DFT results

[r2SCAN meta-GGA] Ta4GaAlC2 (P-6m2): heat of formation = -0.6 eV/atom
[HSEsol] Pd2Au2AgCu2 (C2/m), (001) surface, 5.9 Å film (remark: doubtful): work function φ = 4.5 eV
[SG4] Nb3Ru, (010)-oriented slab, film thickness ~9 Å, {110}-oriented with respect to the parent cubic axes: work function φ = 4.4 eV
[HSE06 hybrid DFT] Ti3WZn2 (No. 123), point defect Au_Zn, sublattice concentration 1/8: electronic density of states near the Fermi level (within about 0.4 eV) = 0.609 states/eV per atom
[DFT (PBEsol)] BaCu2Te2 (No. 62), (010) facet, 8.8 Å thick: computed lowest direct bandgap = 0.994 eV
[DFT (PBEsol)] Nb3Ni5Sb5 (P1), Mn substituting for Nb (site 1 of 2), 1 in 6: substitutional energy = 1.7 eV
[r2SCAN meta-GGA] Ti2BN (Cmcm): electronic density of states near the Fermi level (within about 0.2 eV) = 0.342 states/eV per atom
[r²SCAN+rVV10] MgTi (No. 129): electronic density of states near the Fermi level (within about 0.2 eV) = 0.530 states/eV per atom, average electron speed at the Fermi level = 3.048 10⁵ m/s
[PBEsol+D3(BJ)] LiSrBO3 (No. 14), point defect La_Sr, sublattice concentration 1/4: total spin moment per cell = 1 μ_B, maximum spin magnetic moment on a single atom = 0.315 μ_B
[HISS] La2NiTiO6 (No. 148), (11-20) facet, 11.1 Å thick (remark: not the ground state): computed energy gap = 4.9 eV
[HSE06 hybrid DFT] HfZrMo2O10 (P-1) (remark: doubtful: it relaxed to a cell whose proportions differ from the given one's by over 8%): V/N = 17 Å3/atom
[r²SCAN+rVV10] HfAuIn (No. 187), (11-20) facet, 7.0 Å thick: computed energy gap = 0.0 eV